formula	space group	system	functional	remark	result
stannite-type ZnCu2SiTe4	-	Cu-site Mg	hybrid DFT (HSE06)	further charges may be stable	(1+/0) charge transition level above the VBM 1.12 eV; (1+/0) charge transition level below the CBM 0.02 eV
Ag(PF6)2	P-1	-	hybrid DFT (HSE06)	-	calculated band gap energy Eg of the free-standing monolayer 2.93 eV
In2Ba3P4	C2/c	missing P atom, 8f position, fractional coordinates 0.16, 0.09, 0.57, synthesis conditions most favouring the defect	r2SCAN+rVV10 with HSE06 band edges	-	formation energy with the Fermi level at midgap 1.31 eV
ZnBeSi2As4	I-4	-	DFT (r2SCAN)	-	volume per atom 20.2 Å^3/atom
Au2NiF8	C2	-	hybrid DFT (HSE06)	-	calculated band gap energy Eg of the free-standing monolayer 4.09 eV
Ca3Ga2P4	C2/c	(100) surface, ending in half a plane of Ca over P, from the bulk band edges	hybrid DFT (HSE06)	-	ionization energy 2.52 eV
Ag4HgSi2S7	Cc	-	DFT (r2SCAN)	-	volume per atom 21.8 Å^3/atom
beta-Ga2O3	C2/m	Ga-site Bi, lattice site 4i, frac. coords [0.34, 0, 0.19]	hybrid DFT (HSE06)	further charges may be stable	ZPL energy for electron capture by the +1 charge state 2.19 eV; relaxation energy E_rel (electron capture, initial charge +1) 0.98 eV; average phonon energy for electron capture in charge state +1 75 meV; lower limit of the Huang-Rhys parameter for electron capture at q = +1 13.0; classical barrier for nonradiative electron capture in the +1 charge state 0.37 eV; luminescence band maximum for radiative capture of an electron by the defect with charge +1 1.21 eV